First-principles data

BC adsorbed on Ru(10-15) was studied in optB88-vdW//rev-vdW-DF2 (remark: the same calculation in rev-vdW-DF2 missed its lab check), where its energy of formation from BH3(g), CH4(g) and H2(g) equals -0.47 eV.
hydrogen interstitial close to the amorphous Al2O3/amorphous In3GaZn2O8 interface (0.2 Å into the amorphous Al2O3 from interface 2, bonded to 1 O at charge +1, bonded to 1 Ga at charge -1, Fermi level at the VBM of amorphous In3GaZn2O8, against H2 molecules) was studied in HISS (remark: one site in one model; the H stays a proton, with its electrons on the stack's own atoms; not checked against measurements), where its E_f (q = 0) equals 1.50 eV.
adsorbed CNC(CH2)NC on Co(0001) was studied in r2SCAN+rVV10//rev-vdW-DF2 (remark: the same calculation in rev-vdW-DF2 missed its lab check), where its energy of formation from CH4(g), NH3(g) and H2(g) equals 7.60 eV.
a missing Si atom close to the Si4O5N2/Si(001) heterointerface (8.9 Å into the Si from interface 2, at a site bonded to 4 Si, Fermi level at the VBM of Si, against Si) was studied in DFT-r2SCAN (remark: one site in one model; the defect moves or rebonds away from this site; not checked against measurements), where its E_f (q = -2) equals 5.29 eV.
Within RPBE//rev-vdW-DF2, adsorbed Si atom on CO-precovered Rh(111), CO precoverage 7.9 × 10¹⁴ cm⁻² (1.01 nm² cell) (remark: the same calculation in rev-vdW-DF2 missed its lab check on clean surfaces) is found to have an E_form using SiH4 gas and H2 gas as references of -0.29 eV and an E_ads − E_ads(clean surface), positive if weaker of 0.76 eV.
oxygen interstitial close to the amorphous HfO2/amorphous In3GaZn2O8 interface (2.8 Å into the amorphous HfO2 from interface 1, bonded to 3 Hf + 1 O at charge +2, bonded to 3 Hf at charge -2, Fermi level at the VBM of amorphous In3GaZn2O8, against O2 molecules) was studied in DFT-HSE06 (remark: one site in one model; the defect moves or rebonds away from this site; not checked against measurements), where its E_f (q = +2) equals 1.31 eV, its E_f (q = 0) equals 0.75 eV and its E_f (q = -1) equals 2.11 eV.
Within HISS, interstitial H near the interface of amorphous Al2O3 on amorphous InGaZnO4 (1.7 Å into the amorphous InGaZnO4 from interface 1, bonded to 1 O at charge +1, bonded to 2 In at charge -1, Fermi level at the VBM of amorphous InGaZnO4, against H2 molecules) (remark: one site in one model; not checked against measurements) is found to have an E_f (q = +1) of -3.85 eV.
Within optB88-vdW//rev-vdW-DF2, SiIOCH3 adsorbed on Si-terminated TaSi2(10-12) (remark: the same calculation in rev-vdW-DF2 missed its lab check; a pose with a barely broken bond is lower; some starts fell apart, so it may be short-lived) is found to have a ΔEf (references: CH4(g), H2O(g), SiH4(g), HI(g), H2(g)) of -1.33 eV.
Within r2SCAN+rVV10//rev-vdW-DF2, Hf(NH2)(HI)I3 on the Hf/N-terminated (100) surface of HfN (remark: the same calculation in rev-vdW-DF2 missed its lab check; the program warned about an electronic state) is found to have an E_form using solid Hf and HI, NH3 and H2 gases as references of -10.48 eV.
Within HISS, fluorine substituting for oxygen in amorphous InGaZnO4 (at an O site originally bonded to Ga at 1.91 Å, In at 2.14 Å, In at 2.26 Å, In at 2.33 Å, Fermi level at the conduction band minimum, against ½F2 and ½O2) (remark: a learned potential made the glass; not checked against measurements; one site in one model) is found to have an E_f (q = +1) of -0.56 eV and an E_f (q = -1) of 1.27 eV.
Within rev-vdW-DF2, Sc(MeCp) adsorbed on Al/Sc-terminated Al3Sc(111) (remark: this method missed its lab check) is found to have a ΔEf (vs. Sc(s), CH4(g), H2(g)) of 3.98 eV.
Within optB88-vdW//rev-vdW-DF2, Al(N(CH3)2)I adsorbed on Al-terminated θ-CuAl2(001) (remark: the same calculation in rev-vdW-DF2 missed its lab check) is found to have a formation energy relative to Al(s), CH4(g), NH3(g), HI(g) and H2(g) of -1.51 eV.
hydrogen interstitial close to the amorphous SiO2/amorphous InGaZnO4 interface (0.9 Å into the amorphous InGaZnO4 from interface 1, bonded to 1 O at charge +1, bonded to 2 Ga at charge -1, Fermi level at the VBM of amorphous InGaZnO4, against H2 molecules) was studied in DFT-HSE06 (remark: one site in one model; not checked against measurements), where its E_f (q = +1) equals -3.37 eV, its E_f (q = 0) equals 2.50 eV and its E_f (q = -1) equals 4.18 eV.
Within rev-vdW-DF2, MoO(PhMe) adsorbed on Mo(110) (remark: this method missed its lab check) is found to have an E_form using solid Mo and CH4, H2O and H2 gases as references of 3.75 eV.
Within optB88-vdW//rev-vdW-DF2, Al(CH3CH(CH3)O) adsorbed on Al-terminated γ-TiAl(110) (remark: the same calculation in rev-vdW-DF2 missed its lab check) is found to have an E_form using solid Al and CH4, H2O and H2 gases as references of 0.29 eV.
the nitrogen-on-oxygen substitutional defect in amorphous indium-gallium-zinc oxide (In:Ga:Zn molar ratio of 2:1:2) (at an O site originally bonded to Ga at 1.82 Å, In at 2.17 Å, In at 2.27 Å, In at 2.31 Å, Fermi level at the conduction band minimum, against ½N2 and ½O2) was studied in DFT-HSE06 (remark: a learned potential made the glass; not checked against measurements, and a related check on crystals missed; a single hole may be bound too weakly; one site in one model), where its E_f (q = 0) equals 4.78 eV.